Simulation summary

intermediate in the aqueous oxidation of the Si-H bond of SiH(GeH3)F-H (a cluster model of SiGe) by HO2⁻, 3 further explicit waters, etchant at 1 mol/L, multistep oxidation; at this point: adduct by B3LYP-D4/C-PCM -> internuclear distance of the scissile Si–H bond to the leaving group 1.491 angstrom, length of the new Si-O bond 1.843 angstrom, ∠(new ligand–central atom–leaving group) 92 °